First-principles data

Compound & Space group & Method & Result \\
\hline
rhombohedral Zn₂HgO₃ & R3̄m, No. 166 & mBEEF & theoretical minimum direct band gap 1.069 eV \\
orthorhombic ordered Mg₀.₄Cd₀.₆S₀.₄Te₀.₆ & Imm2, No. 44 & HSE06 & volume per atom 30.2 Å3/atom \\